r2SCAN meta-GGA gives orthorhombic LiCo4Se4 [Pmm2, #25] a smallest principal value of the plasma frequency tensor of 0.32 eV, a largest plasma energy ħω_p along any direction of 1.77 eV, a square root of the Fermi-surface average of v_F² of 1.42 10⁵ m/s, a ρ0λ of 63.6 10⁻¹⁶ Ω m², a ρλ along the best axis of 23.1 10⁻¹⁶ Ω m² and a ρλ figure of merit along the least favorable axis of 619.1 10⁻¹⁶ Ω m².
GW (G₀W₀@r²SCAN) predicts that rhombohedral Ga4B9N9S4 [R-3m, #166] (start: r²SCAN) has a calculated band gap of 2.95 eV.
HSE06 hybrid DFT gives monoclinic NaLaHf2S6 [C2/m, #12] a calculated band gap of 2.82 eV.
r2SCAN meta-GGA predicts that KLiAl2S4 [I-4] has an E_f of -1.41 eV per atom.
r2SCAN meta-GGA gives tetragonal NaB2AsO6 [P4_32_12, #96] a calculated min. direct gap of 4.33 eV.
r2SCAN meta-GGA predicts that tetragonal Y2Au2Sn [P4/mbm, #127] has an E_f of -0.92 eV per atom.
HSE06 hybrid DFT predicts that Cs2HgSn [C2] has a calculated min. direct gap of 0.88 eV.
r²SCAN0 gives elpasolite Rb2NaAlF6 [Fm-3m, #225] a calculated min. direct gap of 10.93 eV, a density of 4.00 g cm⁻³ and a decomposition energy (negative if stable) of -46 meV per atom.